Computed values

gallium(III) nitride (GaN), As_N-As_N, +1 charge state, S = 1/2, symmetry close to Cs / r2SCAN on HSE06 geometries / N↑ − N↓ summed over all As atoms: 0.51 electrons / N↑ − N↓ summed over all Ga atoms: 0.20 electrons / N↑ − N↓ summed over all N atoms: 0.28 electrons
4H-SiC (P63mc), As on Si's site next to Si on C's site, 4H polytype, charge 0, spin 1/2, on the hexagonal site of C and the quasi-cubic site of Si, about Cs symmetry / DFT-HSE06 (remark: this charge is never the stable one) / N↑ − N↓ summed over all As atoms: 0.16 electrons / N↑ − N↓ summed over all C atoms: 0.51 electrons / N↑ − N↓ summed over all Si atoms: 0.33 electrons
zinc-blende GaAs (F-43m), Sn on Ga's site next to a vacancy of Ga, charge -1, spin 1/2, about C1 symmetry / PBEsol on HSE06 geometries (remark: probably depends on the cell's size; sensitive to the k-mesh) / N↑ − N↓ summed over all As atoms: 0.83 electrons / N↑ − N↓ summed over all Ga atoms: 0.17 electrons / N↑ − N↓ summed over all Sn atoms: 0.00 electrons